Task: estimate the B2GP-PLYP-D3(BJ)//ωB97X-D3(BJ) result for the gas-phase dissociative electron attachment e⁻ + Si(OMe)4 → Si(OMe)3⁻ + OCH3 (remark: not checked against measurements).
Answer: 0 K thermochemical limit for the reaction 4.02 eV

Task: estimate the PBE0-D3(BJ)//ωB97X-D3(BJ) result for the gas-phase dissociative electron attachment e⁻ + InMe(iPr) → In(iPr)⁻ + CH3 (remark: not checked against measurements).
Answer: 0 K thermochemical limit for the reaction 0.84 eV

Task: estimate the ωB97M-V//ωB97X-D3(BJ) result for the gas-phase dissociative electron attachment e⁻ + CuCp(N2) → Cu(N2)⁻ + Cp (remark: not checked against measurements).
Answer: 0 K thermochemical limit for the reaction 2.18 eV

Q: What does PBE0-D3(BJ)//ωB97X-D3(BJ) give for the gas-phase ion-pair formation e⁻ + HfCl(NMe2)3 → HfCl(NMe2)2⁺ + NMe2⁻ + e⁻ (remark: not checked against measurements)?
A: The 0 K thermochemical limit for the reaction is 9.61 eV.

Task: estimate the ωB97M-V//ωB97X-D3(BJ) result for the gas-phase electron–PbF2 collision process yielding the PbF⁺ fragment ion, a neutral F atom and 2 free electrons (remark: not checked against measurements).
Answer: 0 K thermochemical limit for the reaction 11.94 eV

Q: What does B2GP-PLYP-D3(BJ)//ωB97X-D3(BJ) give for SiH3⁻ formation from gaseous Si(SiH3)2 by electron-induced ion-pair dissociation, leaving Si(SiH3)⁺ (remark: not checked against measurements)?
A: The 0 K thermochemical limit for the reaction is 9.00 eV.

Q: What does CCSD(T)//ωB97X-D3(BJ) give for the gas-phase dissociative ionization e⁻ + SiH2(OMe) → SiH2 + OCH3⁺ (rearranged) + 2 e⁻ (remark: not checked against measurements)?
A: The 0 K thermochemical limit for the reaction is 10.86 eV.

Q: What does PBE0-D3(BJ)//ωB97X-D3(BJ) give for the gas-phase dissociative electron attachment e⁻ + MoO2Cl2(OMe2) → MoO2Cl(OMe2)⁻ (as loosely held pieces) + Cl (remark: not checked against measurements; a ground state's spin is unsure)?
A: The 0 K thermochemical limit for the reaction is 1.89 eV.